Computed values

At the ωB97M-V without VV10//ωB97X-D3(BJ) level, gaseous ScCl2(NEt2) (name: dichloro(diethylamido)scandium) shows a magnitude of the dipole moment of 4.46 D.
At the ωB97X-D3(BJ) level, gaseous Mo(GeH3O)(OH)Cl2 shows a permanent electric dipole moment (μ) of 2.76 D.